gallium(III) phosphide, O_P, charge 0, spin 1/2, about C3v symmetry, nucleus: P with 4 Ga at 2.36 to 2.38 Å, 8.03 Å from the atom with the most spin, mean of 6 alike | PBEsol on HSE06 geometries | atomic spin population (Voronoi partitioning): 0.004 electrons
elemental silicon, Ni_Si, charge +1, spin 1/2, about C3v symmetry, nucleus: Si with 4 Si at 2.36 Å, 7.64 Å from the atom with the most spin, mean of 3 alike | r²SCAN on HSE06 geometries (remark: sensitive to the k-mesh) | atomic spin population (Voronoi partitioning): 0.009 electrons
α-quartz silicon dioxide, Pt_i, charge +1, spin 1/2, about C2 symmetry, nucleus: Si with 4 O at 1.60 to 1.64 Å, 3.28 Å from the atom with the most spin, mean of 2 alike | r²SCAN on HSE06 geometries | atomic spin population (Voronoi partitioning): 0.000 electrons
monoclinic hafnium dioxide, F_O, charge 0, spin 1/2, on the O site with 3 Hf at a mean 2.08 Å, about C1 symmetry, nucleus: Hf with 7 O at 2.05 to 2.24 Å, 3.38 Å from the atom with the most spin | HSE06 hybrid DFT | atomic spin population (Voronoi partitioning): 0.029 electrons | s-projected spin magnetization within the atom's PAW sphere: 0.001 electrons | integrated d spin density inside the atomic PAW sphere: 0.028 electrons
wurtzite ZnO (P63mc), Pt on Zn's site, charge +2, spin 1, about C3v symmetry, nucleus: Pt with 5 O at 2.00 to 2.03 Å, part of the defect and with the most spin | PBEsol on HSE06 geometries (remark: the ground state is unsure) | atomic spin population (Voronoi partitioning): 0.938 electrons
InGaZnO4 (P2/m), F on O's site next to Li on Zn's site, Ga and Zn ordered in rows, charge +1, spin 1/2, on the O site with 3 In and 1 Zn at a mean 2.12 Å, about Cs symmetry, nucleus: In with 6 O at 2.14 to 2.24 Å, 4.58 Å from the atom with the most spin, mean of 2 alike | PBEsol on HSE06 geometries | atomic spin population (Voronoi partitioning): 0.000 electrons
β-trisilicon tetranitride, Ta_i, charge +1, spin 1, about S6 symmetry, nucleus: Si with 4 N at 1.71 to 1.77 Å, 2.82 Å from the atom with the most spin, mean of 6 alike | DD-PBE0 on HSE06 geometries | atomic spin population (Voronoi partitioning): 0.017 electrons
wurtzite GaN (P63mc), Ti on Ga's site, charge 0, spin 1/2, about Cs symmetry, nucleus: Ga with 4 N at 1.94 to 1.96 Å, 3.23 Å from the atom with the most spin, mean of 2 alike | HSE06 hybrid DFT | atomic spin population (Voronoi partitioning): 0.006 electrons | s-projected spin magnetization within the atom's PAW sphere: 0.002 electrons | local p-channel spin population (PAW-sphere projection): 0.003 electrons | integrated d spin density inside the atomic PAW sphere: 0.001 electrons
4H-carborundum, Cr_Si, 4H polytype, charge +1, spin 1/2, on the hexagonal site of Si, about C1 symmetry, nucleus: Si with 4 C at 1.87 to 1.91 Å, 3.11 Å from the atom with the most spin | PBEsol on HSE06 geometries | atomic spin population (Voronoi partitioning): 0.013 electrons
aluminium nitride, Si_Al, charge 0, spin 1/2, about Cs symmetry, nucleus: Si with 4 N at 1.80 to 1.89 Å, part of the defect and with the most spin | PBEsol on HSE06 geometries (remark: this charge is never the stable one) | atomic spin population (Voronoi partitioning): 0.172 electrons
alpha-Al2O3 (R-3c), Fe on Al's site, charge +1, spin 1, about C1 symmetry, nucleus: Fe with 6 O at 1.84 to 1.92 Å, part of the defect and with the most spin | DD-PBE0 on HSE06 geometries | atomic spin population (Voronoi partitioning): 2.076 electrons
zinc-blende GaAs (F-43m), F on As's site, charge +1, spin 1/2, about Cs symmetry, nucleus: Ga with 3 As at 2.40 to 2.42 Å, 4.21 Å from the atom with the most spin | PBEsol on HSE06 geometries (remark: this charge is never the stable one) | atomic spin population (Voronoi partitioning): 0.092 electrons
zinc blende SiGe, B_Ge-V_Si, an ordered alloy, charge 0, spin 1/2, about Cs symmetry, nucleus: Ge with 3 Si at 2.39 to 2.40 Å, with the most spin | DD-PBE0 on HSE06 geometries | atomic spin population (Voronoi partitioning): 0.378 electrons
cubic Y2O3 (Ia-3), vacancy of O next to a vacancy of O, charge -1, spin 1/2, about C2 symmetry, nucleus: Y with 4 O at 2.31 to 2.34 Å, with the most spin | PBEsol on HSE06 geometries | atomic spin population (Voronoi partitioning): 0.287 electrons
HfZrO4 (Pc), Sb on Hf's site, polar orthorhombic phase, Hf and Zr in alternate (001) planes, charge -2, spin 1/2, about C1 symmetry, nucleus: Zr with 7 O at 2.08 to 2.29 Å, 3.33 Å from the atom with the most spin | HSE06 hybrid DFT (remark: this charge is never the stable one; a lower, rearranged state exists) | atomic spin population (Voronoi partitioning): 0.252 electrons | s-projected spin magnetization within the atom's PAW sphere: 0.018 electrons | local p-channel spin population (PAW-sphere projection): 0.001 electrons | integrated d spin density inside the atomic PAW sphere: 0.174 electrons | f-orbital spin population in the atom's PAW sphere: 0.001 electrons
sinoite (disilicon dinitride oxide), V_O, charge -1, spin 1/2, about C1 symmetry, nucleus: Si with 3 N at 1.79 to 1.84 Å and 1 Si at 2.38 Å, with the most spin | HSE06 hybrid DFT | atomic spin population (Voronoi partitioning): 0.277 electrons | local p-channel spin population (PAW-sphere projection): 0.051 electrons | integrated d spin density inside the atomic PAW sphere: 0.029 electrons
hafnon (hafnium orthosilicate), V_Si, charge +1, spin 3/2, about Cs symmetry, nucleus: Si with 4 O at 1.63 Å, 3.69 Å from the atom with the most spin | HSE06 hybrid DFT (remark: this charge is never the stable one; a lower, rearranged state exists; the state is in doubt; the ground state is unsure) | atomic spin population (Voronoi partitioning): 0.010 electrons | s-projected spin magnetization within the atom's PAW sphere: 0.003 electrons | local p-channel spin population (PAW-sphere projection): 0.006 electrons | integrated d spin density inside the atomic PAW sphere: 0.003 electrons
m-zirconium oxide, N_O-H_i, charge -1, spin 1/2, on the O site with 3 Zr at a mean 2.09 Å, about C1 symmetry, nucleus: Zr with 7 O at 2.03 to 2.28 Å, 3.35 Å from the atom with the most spin | PBEsol on HSE06 geometries (remark: this charge is never the stable one) | atomic spin population (Voronoi partitioning): 0.056 electrons